Task: estimate the ωB97M-V//ωB97X-D3(BJ) result for gaseous Pt(OAc)2 (name: bis(acetato)platinum).
Answer: ΔE for cation relaxation from the neutral equilibrium structure -0.23 eV

Q: What does ωB97M-V//PBE0-D3(BJ) give for the gas-phase reaction Sc(NEtMe)3 → ScH(NEtMe)2 + MeN=CHMe (remark: not checked against measurements)?
A: The reaction enthalpy ΔHr at T = 298 K is 176.3 kJ/mol, the reaction Gibbs free energy at 298 K and 1 bar is 121 kJ/mol, the reaction Gibbs free energy at 500 K and 1 bar is 81 kJ/mol and the reaction Gibbs free energy at 700 K and 1 bar is 40 kJ/mol.

Q: What does RPBE + Boltzmann transport with electron-phonon scattering give for CsCl-type RuSi (remark: the same calculation in r2SCAN missed its lab check on Hall coefficients for a constant mean free path)?
A: The initial slope dρ_H/dB of the ordinary Hall resistivity at 295 K (negative if electron-like) is 3.17 ×10⁻¹⁰ m³/C and the lattice-scattering-limited Hall mobility at 295 K is 66 cm²/(V s).

Q: What does r²SCAN give for Ti3AlC(001)/m-HfO2(001)/Ti3AlC(001) stack with an interstitial F (2.0 Å from the electrode's outer plane at interface 1, 7.5×10¹³ per cm²) (remark: one site in one model)?
A: The defect-to-electrode electron transfer (Bader charge analysis) is -0.52, the distance from the F atom to its nearest bonded neighbour, Al is 2 Å and the QTAIM atomic charge of F is -0.92 e.

Task: estimate the r2SCAN+rVV10 result for a substrate-free film of 10 cation planes cut parallel to (110) from a halite-type ZnO crystal (Fm-3m) (bare) (remark: not checked against measurements).
Answer: surface energy γ (mean of both faces) 2.02 J m⁻², ΔE vs. bulk WZ (P63mc) 471.3 meV per cation, energy of the crystal that it was cut from relative to the bulk wurtzite (P63mc) phase 148.0 meV per cation and absolute electrostatic potential energy difference between the vacuum regions on either side of the slab 0.00 eV

Q: What does HSE06-D3//r2SCAN+rVV10 give for HCOOH adsorbed on NH2/NH3-terminated AlN(0001), 3 NH2 and 1 NH3 per 4 top Al atoms (coverage 1.00 per nm², intact) (remark: not checked against measurements; the slab has an unscreened polarization field; at best metastable, as a reacted form is lower in r2SCAN+rVV10)?
A: The adsorption energy E_ads (negative = exothermic) is -0.60 eV.

Task: estimate the r2SCAN+rVV10 result for the reaction Y(HCOO)* + 2 F* → Y vacancy + YF2(HCOO)(g) at a top Y atom (originally bonded to 8 F) on YF3(010) (1.66 nm² cell) (remark: not checked against measurements).
Answer: desorption energy of the etching product 6.27 eV

Task: estimate the r²SCAN result for an In atom (bonded to 5 O; 3.98 Å from the defect) at an O vacancy holding two H (charge +2; as one H on metal and a hydroxyl; the missing O was bonded to 3 In; nearest metals In at 1.8 Å, In at 2.5 Å, In at 2.7 Å, Zn at 3.3 Å and In at 3.5 Å) in amorphous phase of In-Ga-Zn-O with 3:1:1 cation stoichiometry (remark: such values missed their lab check, which had only other elements; a learned potential made the glass).
Answer: indium-115 quadrupolar coupling C_Q -226 MHz and EFG tensor asymmetry 0.33

Task: estimate the rev-vdW-DF2 result for SiH4* → SiH3* + H* on Ir(111) already carrying 7.8 × 10¹⁴ Si adatoms/cm² (1.03 nm² cell) (remark: this method missed its lab check on clean surfaces' barriers).
Answer: activation energy (Ea) relative to the adsorbed reactant state 0.39 eV, reverse activation energy relative to the separately adsorbed products 1.37 eV and transition-state energy referenced to the vapour-phase reactant 0.17 eV

Q: What does r2SCAN+rVV10 on rescaled rev-vdW-DF2 geometries give for titanium replacing one silicon atom in the topmost atomic plane of the cobalt/silicon-terminated (110) surface of CoSi2 (remark: the same calculation in rev-vdW-DF2 missed its lab check on pure metals)?
A: The Ti-for-Si substitution energy vs. solid titanium and silicon is 0.07 eV and the solute segregation energy (zero at the corresponding site 3.8 Å deep, negative where this site is more stable) is 0.23 eV.

Task: estimate the LC-ωPBE-D3(BJ)/SMD//B3LYP-D4 result for the aqueous cleavage of the Si-N bond of Si(OH)3-NHSiH3 (a cluster model of silicon nitride) by acetic acid (3 further explicit waters, etchant at 1 mol/L, associative path) (remark: this method missed its lab check; the change with temperature is unreliable; ωB97M-V's Si-N barriers are far below those from measured etch rates).
Answer: lg(k/s⁻¹) per bond from Eyring theory at 80 °C and c(etchant) = 1 mol/L 3.6

Task: estimate the LAK ΔSCF on r2SCAN geometries result for a Ga atom (neighbours O at 1.80, 1.82 and 1.84 Å; H at 1.70 Å; nearest metal Ga at 3.11 Å; 1.7 Å from the defect) at an O vacancy holding one H (charge +1; as H on metal; the missing O was bonded to 2 Ga and 2 Zn; nearest metals Ga at 1.8 Å, Ga at 1.9 Å, Zn at 2.6 Å, Zn at 3.3 Å and Zn at 3.6 Å) in low-density a-InGaZnO4 model with ρ = 5.24 g·cm⁻³ (remark: not checked against measurements; a learned potential made the glass; without the cell's charged background, about 0.2 eV higher per unit of positive charge).
Answer: Ga 2p binding energy relative to the average for gallium in the defect-free film 0.30 eV

Q: What does detailed balance with unit sticking on optB88-vdW//rev-vdW-DF2 give for AlH2[MeC(NMe)2] on the Ru(0001) surface (Me-amd: N,N'-dimethylacetamidinate) (remark: the same calculation in rev-vdW-DF2 missed its lab check on binding energies; some starts fell apart, so it may be short-lived)?
A: The base-10 logarithm of the desorption rate constant in s⁻¹ at 200 °C is -19.2, the base-10 logarithm of the desorption rate constant in s⁻¹ at 300 °C is -12.8 and the base-10 logarithm of the desorption rate constant in s⁻¹ at 400 °C is -8.4.

Q: What does r2SCAN+rVV10 give for layered hexagonal (held flat) Al0.67Sc0.33N with Ca on 8.33% of the cation sites and O on 8.33% of the anion sites (stress-free, one quasi-random Al28Sc16Ca4N44O4 cell) (remark: not checked against measurements)?
A: The relative energy with respect to the wurtzite phase is 96.6 meV per formula unit.

Task: estimate the r2SCAN-D4//ωB97X-D3(BJ) result for the gas-phase dissociation Mn(OH)(CO)3 → Mn(CO)3 + OH (remark: not checked against measurements; the double hybrid and the other functionals disagree).
Answer: bond cleavage energy at 0 K 4.41 eV

Q: What does rev-vdW-DF2 give for Ti(N(CH3)2)Cl adsorbed on Si-terminated C54-TiSi2(111)?
A: The shortest Ti–Si bond length between adsorbate and surface is 2.56 Å, the shortest bond from adsorbate Ti to surface Ti is 2.82 Å, the shortest N–Si bond length between adsorbate and surface is 1.85 Å, the Ti–N bond distance in the adsorbate is 2.21 Å, the C–N bond distance in the adsorbate is 1.48 Å and the Ti–Cl bond distance in the adsorbate is 2.26 Å.

Task: estimate the r2SCAN+rVV10 result for an O atom (in C3H11HfO6Ti; bonded to Ti and Hf; accepting an H bond from O) of the adsorbed product of the step Hf-O-H* + Ti(OMe)4 → Hf-O-Ti(OMe)3* + MeOH (earlier: HfCl4 binds at O-H and loses Cl as HCl, then H2O replaces the grafted group's Cl with OH, releasing HCl (three times)) on α-cristobalite SiO2(101) surface with 4.9 single silanol groups per nm² (coverage 0.61 per nm²) (remark: the product may have lower forms).
Answer: r(O-Ti) 1.79 Å, r(O-Hf) 2.07 Å, hydrogen-bond distance to the H of the donor O–H group 1.74 Å and z − z(top heavy atom of the adsorbate-free surface) 1.3 Å

Q: What does RPBE + dilute-defect thermodynamics give for Ta on Al's site paired with interstitial Al in Al3Ta [I4/mmm] (lowest such form found, D022 structure) (remark: not checked against measurements)?
A: The effective defect formation energy E_f,eff from the local Arrhenius slope of concentration at 300 °C, stoichiometric compound is 5.48 eV, the apparent defect formation energy at 300 °C, 0.2 at.% excess Al is 6.64 eV and the apparent defect formation energy at 300 °C, 0.2 at.% excess Ta is 4.61 eV.

Q: What does ωB97M-V without VV10//ωB97X-D3(BJ) give for gaseous SiCl2(AsH3) (name: (arsine)dichlorosilicon) (remark: not checked against measurements)?
A: The electronic contribution to the mean static polarizability is 14.5 Å³.

Q: What does detailed balance with unit sticking on optB88-vdW//rev-vdW-DF2 give for CH3CH2CH3 adsorbed on Sc/Si-terminated ScSi(010) (axes c < a < b) (remark: the same calculation in rev-vdW-DF2 missed its lab check on binding energies; the program warned about an electronic state)?
A: The base-10 logarithm of the desorption rate constant in s⁻¹ at 200 °C is 10.6, the base-10 logarithm of the desorption rate constant in s⁻¹ at 300 °C is 11.5 and the base-10 logarithm of the desorption rate constant in s⁻¹ at 400 °C is 12.2.

Q: What does HSE06 give for a Cu_Zr center in m-ZrO2 (in its lowest form at each charge) (remark: the spin is unsure; not checked against measurements)?
A: The double acceptor level (2-/-) above Ev is 1.43 eV, the d(ET − EV)/dp, -1/-2 level is 17 meV/GPa and the pressure derivative of the (-1/-2) level depth below the conduction-band minimum is -20 meV/GPa.

Q: What does transition-state theory on optB88-vdW//r2SCAN+rVV10 (no better than guessing on published processes) give for the initial uptake of tricarbonyl(trimethylenemethane)ruthenium after the inhibitor butanal (100 Pa; a full layer wherever it stays) on clean Ru(0001) surface versus an a-SiO2 surface with 4.1 OH groups per nm² (precursor at 10 Pa) (remark: r2SCAN+rVV10 missed its lab check on sticking probabilities; first steps on ideal surfaces, not a film's selectivity; one patch of a glass that a learned potential made; the limits are for a further step that takes 1 s or no time; the reference surface relaxed to a lower form; the slab has a lower form; this approach missed its lab check on selectivity; uptake on Ru(0001) may be too high)?
A: The lower bound on log10(r_uptake on Ru(0001) / r_uptake on SiO2) at 250 °C is -3.9, the lower bound on log10(r_uptake on Ru(0001) / r_uptake on SiO2) at 350 °C is -3.2, the upper estimate of log10 of the uptake rate on Ru(0001) relative to SiO2 at 250 °C is -1.7 and the upper estimate of log10 of the uptake rate on Ru(0001) relative to SiO2 at 350 °C is 0.7.

Task: estimate the ωB97M-V//ωB97X-D3(BJ) result for gaseous GaF2(NH2) (name: amidodifluorogallium).
Answer: vertical ionisation energy (VIE) 10.93 eV

Task: estimate the r2SCAN-D4//ωB97X-D3(BJ) result for the gas-phase ion-pair formation e⁻ + ZnEt(NiPr2) → Zn(NiPr2)⁻ + C2H5⁺ + e⁻ (remark: not checked against measurements).
Answer: thermodynamic threshold energy at 0 K 9.83 eV